Calculated properties

beta-Si3N4, carbon substituting for nitrogen, 2c (on the threefold axis) N site, charge +1, C relaxed off the site, no free-carrier scattering, 1e20 defects/cm³, 300 K, relaxation-time approximation by HSE06 (partly with r2SCAN force constants) + T-matrix and Boltzmann transport (remark: the same calculation in r2SCAN missed its lab check on dopants that give free carriers; the defect's scattering is probably a little low; this method makes the pure crystal's conductivity far too high) => frequency below which phonons contribute 50% of κ_L 4.0 THz, phonon MFP Λ at κ_cum/κ_L = 50% 370 nm
bare Ir(111), band of the C-C stretch of CH bonded to two C and Ru (the higher in wavenumber of 2 such; 2 modes per cell) at the reacting site after the step RuCp2 → Ru(C5H5)* + C5H5*, 1.0 nm² cell by rev-vdW-DF2 (remark: the product may have lower forms) => avg. bond length (stretching bonds) 1.432 Å
amorphous mixed oxide of indium, gallium and zinc in the atomic proportions 1:1:2, Ga atom (with a share of the trapped electrons; neighbours O at 1.84, 1.98 and 1.98 Å; nearest metal Ga at 2.48 Å; 1.42 Å from the defect) at an O vacancy with one H 2.1 Å away (charge -1; as H on metal; the missing O was bonded to 2 Ga and 1 Zn; the metals nearest to the vacant site are Ga at 1.4 Å, Ga at 1.4 Å, Zn at 2.1 Å, In at 3.1 Å and Zn at 3.1 Å) by HSE06 on r2SCAN geometries (remark: such values missed their lab check; a learned potential made the glass; metals trap two of the electrons, and in HSE06 such forms are almost never as stable as charge +1) => ⁷¹Ga C_Q -33.7 MHz, quadrupolar asymmetry parameter η_Q 0.81
quartz (SiO2) in P3_221, #154, sulfur-magnesium pair (S_O–Mg_Si), charge +1, spin 1/2, about C1 symmetry, nucleus: O with 1 S at 1.59 Å and 1 Si at 1.72 Å, 1.59 Å from the atom with the most spin by hybrid DFT (HSE06) (remark: this charge is never the stable one) => principal component of A(¹⁷O) with the smallest absolute value 7.08 MHz, ¹⁷O A-tensor eigenvalue of intermediate magnitude 8.10 MHz, largest-magnitude principal value of the ¹⁷O hyperfine tensor -64.8 MHz, core contribution to the ¹⁷O Fermi contact term 19.5 MHz
OH-terminated amorphous HfO2 (6.7 OH nm⁻²), band of the Hf-O stretch of O bonded to two Hf (mixed with the Hf-O stretch of OH bonded to two Hf; one mode per cell) at the reacting site before the step O-H* + O-HfCl3* → (O)2HfCl2* + HCl (earlier: HfCl4 binds at O-H and loses Cl as HCl), cell area 1.2 nm² by r2SCAN+rVV10 (remark: one small patch, and a learned potential made the glass) => avg. bond length (stretching bonds) 2.008 Å, longitudinal interatomic force constant (Cartesian IFC) of the bond 12.3 eV/Å²
perovskite SrTiO3 with 6 Sr replaced by Ba and 6 Ti by Hf in a supercell of 8 formula units, Cm structure, one quasi-random supercell, no external stress, pseudo-cubic axes a, b, c from shortest to longest by DFT (PBEsol) (remark: not checked against measurements; the cell is polar, so this may be a frozen ferroelectric's response; omits the quantum motion that keeps real SrTiO3 non-polar; includes local shifts around the defects) => point-charge polarization with formal ionic charges 8.0 μC/cm²
hexagonal tantalum boride TaB2 in P6/mmm, #191, added V atom, occupying a B site after displacing its B atom by DFT (r2SCAN) => μ(V) 0 μ_B, trace of the relaxation volume tensor 22.5 Å3, minimum V-B distance 1.97 Å
amorphous mixed oxide of indium, gallium and zinc in the atomic proportions 1:4:1, Ga atom (bonded to 5 O; 3.25 Å from the defect) at interstitial H (charge -1; as H on metal; nearest metals Ga at 1.6 Å, Ga at 1.8 Å, Zn at 2.8 Å, Ga at 3.1 Å and In at 3.2 Å) by DFT (r2SCAN) (remark: not checked against measurements; a learned potential made the glass; usually not the lowest form at this charge; without the cell's charged background, about 0.2 eV higher per unit of positive charge; with the core hole its sign may differ) => initial-state Ga 1s core-level binding energy shift relative to the Ga average in the defect-free film 0.25 eV, initial-state Ga 1s core-level shift (CLS) from the same atom's binding energy in the pristine structure 0.10 eV
decomposition of adsorbed Al(Me-amd)Cl to adsorbed AlCl and adsorbed Me-amd on RuAl(110) terminated by both Al and Ru, Me-amd: N,N'-dimethylacetamidinate by rev-vdW-DF2 (remark: this method puts whole depositions too far uphill) => reaction energy with each species adsorbed separately 0.02 eV
t-HfO2:Y (P42/nmc) with 6.25% Y on the cation sublattice and 1.56% charge-compensating V_O on the O sublattice, +2% biaxial strain relative to the polar phase's (111) plane, lowest-energy orientation for this phase, one Hf30Y2O63 SQS cell by DFT (PBEsol) (remark: the same calculation in r2SCAN+rVV10 missed its lab check; the tetragonal cell is distorted, and is tetragonal only on average) => total energy relative to the ferroelectric orthorhombic (Pca2_1) film 9.0 meV per formula unit
Si vacancy near the interface of nitrided SiO2 on the polar faces of 4H-SiC, 0.6 Å into the 4H-SiC from interface 1, the Si face, (0001), of 4H-SiC against nitrided SiO2, at a site bonded to 3 C + 1 N by hybrid DFT (HSE06) (remark: one site in one model; the defect moves or rebonds away from this site; this method missed its lab check) => E(+1/0) − E_V, with E_V of amorphous SiO2 4.38 eV, thermodynamic transition level (+1/0), energy below the conduction band minimum of amorphous SiO2 3.09 eV, defect level (0/-2) above E_V of 4H-SiC 2.16 eV, 0/-2 ionization level below the CBM of 4H-SiC 0.98 eV, E(0/-2) − E_V, with E_V of amorphous SiO2 4.71 eV, thermodynamic transition level (0/-2), energy below the conduction band minimum of amorphous SiO2 2.76 eV
Si(100)-(2×1) with a monolayer of hydrogen (one H on every dimerized Si), reaction Si-H* + Al(OMe)3 → Si-Al(OMe)2* + MeOH (ligand exchange on a hydrogen-ended surface), 1.18 nm² supercell by transition-state theory on HSE06-D3(BJ)//r2SCAN+rVV10 with a ωB97M-V cluster correction (remark: not checked against measurements; the products lie above the transition state) => common logarithm of the rate coefficient in s⁻¹ for reaction from the adsorbed state at T = 100 °C -1.6, common logarithm of the rate coefficient in s⁻¹ for reaction from the adsorbed state at T = 200 °C 1.5, common logarithm of the rate coefficient in s⁻¹ for reaction from the adsorbed state at T = 300 °C 3.5, common logarithm of the rate coefficient in s⁻¹ for reaction from the adsorbed state at T = 400 °C 4.9
amorphous In-Zn-O with In:Zn = 1:1, Zn atom (bonded to 4 O; 3.87 Å from the defect) at interstitial H (charge +1; as a hydroxyl; nearest metals Zn at 2.5 Å, Zn at 2.5 Å, In at 2.6 Å, Zn at 2.9 Å and Zn at 2.9 Å) by HSE06 on r2SCAN geometries (remark: such values missed their lab check; a learned potential made the glass) => QCC C_Q for Zn-67 26.7 MHz
a single Ag adatom on Pt(111) under 3% of biaxial tension by transition-state theory on RPBE with PBEsol's prefactor (remark: not checked against measurements) => single-path hopping rate in the most favourable direction at 25 °C 1.8e+10 s⁻¹, single-path hopping rate in the most favourable direction at 100 °C 4.6e+10 s⁻¹
reaction Mo(PhEt)2* → Mo(PhEt)* + PhEt* on Mo(321) precovered with 9.0 NH per nm², 1.67 nm² cell, PhEt: ethylbenzene by harmonic transition-state theory on rev-vdW-DF2 (remark: this method missed its lab check on clean surfaces' barriers; the saddle has no imaginary mode on a rigid slab; the layer rearranges into a higher form than its reference, and a lower one may exist; the search may have missed a lower arrangement of the layer; getting through the layer probably has a higher barrier; may be too fast, as any rise to the separated fragments isn't counted) => base-10 logarithm of the forward reaction rate constant in s⁻¹ at 200 °C 10.9, base-10 logarithm of the forward reaction rate constant in s⁻¹ at 300 °C 10.9, base-10 logarithm of the forward reaction rate constant in s⁻¹ at 400 °C 10.9, base-10 logarithm of the reaction probability per incident gas molecule at 300 °C, if not blocked by the layer -1.4
bare rutile TiO2(110), ordered monolayer of the phosphonic acid C11H25O4P (R-PO(OH)2 → RPO3H* + H*, R = 11-hydroxyundecyl, H* on a surface anion) by optB88-vdW on rev-vdW-DF2 geometries (remark: this kind of calculation missed its lab check; sensitive to the slab's thickness; at one density or more, not every molecule is bonded to the surface; at one density or more, protons moved, so the layer isn't quite the equation's product) => surface coverage that minimizes the energy per molecule (out of 2.61, 3.49 and 5.23) 2.61 molecules/nm²
clean Cu2O(111) slab, surface Cu atom (bonded to O, and to Cl of the adsorbate; 0.7 Å below the adsorbate-free surface's top heavy atom) beside reacted SiMe3Cl (split into C3H9Si (on Cu and O) and Cl (on Cu)), adsorbate coverage of 0.81 per nm² by r2SCAN on r2SCAN+rVV10 geometries (remark: another termination may be more stable; the surface is metastable, as it has a lower form; includes a rearrangement of the slab; other products may be lower) => ground-state QTAIM charge of Cu 0.49 e, QTAIM charge of Cu in the presence of the core hole, including the hole's charge 1.05 e
arsenic vacancy near the Al2O3/In0.5Ga0.5As(110) interface, 9.1 Å into the In0.5Ga0.5As from interface 2, the lower (110) face of In0.5Ga0.5As against Al2O3, site bonded to 2 Ga + 2 In by TASK (remark: one site in one model; a metastable level in HSE06; the same calculation in HSE06 missed its lab check) => trap energy E_T − E_V for the +1/0 transition, with respect to the In0.5Ga0.5As valence band 0.67 eV, trap energy E_T − E_V for the 0/-1 transition, with respect to the In0.5Ga0.5As valence band 0.46 eV
amorphous In-Zn oxide (In:Zn = 5:1), H atom (neighbours In at 1.73 Å (which has 6 O), In at 2.19 Å (5 O); nearest O at 2.33 and 2.50 Å) at an O vacancy with one H 2.8 Å away (charge -1; as H on metal; the missing O was bonded to 3 In; the metals nearest to the vacant site are In at 1.5 Å, In at 1.9 Å, In at 2.3 Å, In at 2.8 Å and In at 3.4 Å) by HSE06 on r2SCAN geometries (remark: such values missed their lab check, which had only other elements; a learned potential made the glass; metals trap two of the electrons, and in HSE06 such forms are almost never as stable as charge +1) => ²H quadrupole coupling C_Q (eQV_zz/h) 0.073 MHz, quadrupolar asymmetry parameter η_Q 0.07
hexagonal tungsten carbide WC in P-6m2, #187, bound Ar–vacancy pair, with the vacancy on the C site,, Ar adjacent to 6 W and 8 C by RPBE on rescaled r2SCAN geometries (remark: not checked against measurements; the small cell strains the interstitial, raising its energy) => binding energy of interstitial argon to the vacancy excluding ZPE (positive for attraction) 7.26 eV, trapping energy of interstitial argon at the vacancy (positive if trapping is favourable, including r2SCAN zero-point energy) 7.26 eV
hydroxylated α-Al2O3(0001), with 15.3 bridging OH per nm², reaction O-H* + AlMeCl2 → O-AlCl2* + CH4 (first ligand exchange), 1.37 nm² supercell by r2SCAN+rVV10 => saddle-point distance R(H···C) of the bond formed in the reaction 1.48 Å, saddle-point distance R(Al···O) of the bond formed in the reaction 1.99 Å, saddle-point distance R(O···H) of the bond broken in the reaction 1.18 Å, saddle-point distance R(Al···C) of the bond broken in the reaction 2.12 Å, lower bound on the imaginary frequency of the transition state 1108 cm⁻¹
wurtzite AlN with Li on 12.5% of the cation sites and Ta on 12.5% of the cation sites, stress-free, one quasi-random Al36Li6Ta6N48 cell, uniform polarization reversal through the layered hexagonal structure by DFT-LDA (remark: not checked against measurements) => energy barrier for polarization reversal 42.5 meV per formula unit, total energy change on polarization reversal with the dopant configuration frozen -37.1 meV per formula unit, half the switched polarization along c 108.7 μC/cm²
rutile SnO2 in P4_2/mnm, #136, iron substituting for tin, total magnetic moment 3 μB for q = +1 and 4 μB for q = 0 by HISS (remark: a lower electronic state was found; such values missed their lab check) => Franck–Condon shift d_FC in charge state +1, from the geometry of charge state 0 0.79 eV, Huang–Rhys factor S for relaxation in charge state +1 from the geometry of charge state 0 15, effective phonon frequency ħΩ for charge state +1 in the +1/0 configuration coordinate diagram 45 meV, Franck–Condon shift d_FC in charge state 0, from the geometry of charge state +1 0.98 eV, Huang–Rhys factor S for relaxation in charge state 0 from the geometry of charge state +1 17, effective phonon frequency ħΩ for charge state 0 in the +1/0 configuration coordinate diagram 51 meV
cubic In2O3, vacancy-nitrogen pair (V_In–N_O), In site with 6 O ligands, mean bond length 2.19 Å, net spin moment 1 μB when the charge is +1 and 2 μB when it is 0, metastable geometry at charge +1 by DD-r2SCAN (remark: one charge is never the lowest (negative U); such values missed their lab check) => Franck–Condon shift d_FC in charge state +1, from the geometry of charge state 0 1.48 eV, Huang–Rhys factor S for relaxation in charge state +1 from the geometry of charge state 0 55, effective phonon frequency ħΩ for charge state +1 in the +1/0 configuration coordinate diagram 24 meV, effective phonon frequency ħΩ for charge state 0 in the +1/0 configuration coordinate diagram 27 meV
R3m-structured InGaZnO4 with 7.7×10²⁰ Ta atoms per cubic centimeter in place of 6.25% of its Zn atoms, crystal with separate Ga and Zn layers, neutral dopants in a periodic supercell, undoped r2SCAN lattice parameters, C_s site symmetry, without SOC by DFT (r2SCAN) (remark: the same calculation in HSE06 missed its lab check) => calculated ΔE_g (undoped host, same electron density, jellium background) 0.001 eV, optical bandgap increase of the undoped host with as many excess electrons in a homogeneous neutralizing background 1.764 eV, optical effective mass of the undoped host with the same number of electrons added in a jellium background 0.604 m_e, unscreened plasma frequency of the undoped host with the same number of electrons in a jellium background 2.29 eV
B1 MgO, rhenium substituting for magnesium, lowest-energy configuration for each charge state by hybrid DFT (HSE06) (remark: the supercell may bias an open shell's anisotropy; not checked against measurements) => isotropic elastic dipole in charge state +2 with the Fermi level at the VBM (positive for lattice expansion) 6.2 eV
amorphous In-Ga oxide (In:Ga = 1:5), O atom (bonded to 3 In and 1 Ga; 2.79 Å from the defect) at an O vacancy holding two H (charge 0; as two H on metals; the missing O was bonded to 1 In and 2 Ga; nearest metals Ga at 2.0 Å, In at 2.0 Å, Ga at 2.4 Å, Ga at 3.0 Å and Ga at 3.2 Å) by DFT (r2SCAN) (remark: such values missed their lab check; a learned potential made the glass) => C_Q(¹⁷O) 3.30 MHz, quadrupolar asymmetry parameter η_Q 0.57
the reaction Hf(N(CH3)2)4(NH2)* → Hf(N(CH3)2)3(NH2)* + N(CH3)2* on Hf/N-terminated HfN(100) by r2SCAN+rVV10//rev-vdW-DF2 (remark: the same calculation in rev-vdW-DF2 missed its lab check) => energy barrier for the surface reaction from the adsorbed initial state 0.73 eV
clean AlN(11-20), reaction Zn(C2H5)2(g) → ZnC2H5* + C2H5* (dissociative adsorption; ZnC2H5 goes to the N atom and C2H5 to the Al atom) at two bonded surface atoms (bare Al and bare N), 1.07 nm² cell by rev-vdW-DF2//r2SCAN+rVV10 (remark: not checked against measurements) => adsorption energy prior to reaction (negative values indicate binding) -1.91 eV
monoclinic (P21/c) ZrO2 with Zn on 3.12% of the cation sites and compensating vacancies on 1.56% of the O sites, clamped to the polar phase's (001) plane at +2% biaxial strain, in its own lowest orientation, one quasi-random Zr31ZnO63 cell by HSE06 on r2SCAN+rVV10 geometries (remark: not checked against measurements) => total energy relative to the ferroelectric orthorhombic (Pca2_1) film -96.7 meV per formula unit
bilayer of α-In2Se3-type Al2Te3 (fourfold side up) on α-In2Se3-type Al2Te3 (fourfold side down) sliding from AbBcA BcAaB to AbBcA CaBbC stacking, bottom-up stacking notation, uppercase anions by rev-vdW-DF2 (remark: not checked against measurements; sensitive to the choice of valence shells) => interlayer binding energy (in AbBcA BcAaB stacking) 18.09 meV/Å², peak interlayer shear stress (out of AbBcA BcAaB stacking) 392 MPa
surface-bound CH3NHCH2CH2N(CH3)CH3 on aluminum-terminated NiAl(100) by detailed balance with unit sticking on optB88-vdW//rev-vdW-DF2 (remark: the same calculation in rev-vdW-DF2 missed its lab check on binding energies) => log10 of the rate constant for desorption in s⁻¹ at 200 °C -2.0, log10 of the rate constant for desorption in s⁻¹ at 300 °C 1.8, log10 of the rate constant for desorption in s⁻¹ at 400 °C 4.4